{"formula": "InGaAl2P2SbAs", "sg": "Cm", "xc": "r²SCAN+rVV10", "E_mix (ref. InGaAl2P2Sb2 and InGaAl2P2As2, both Cm) [meV atom⁻¹]": 19.85}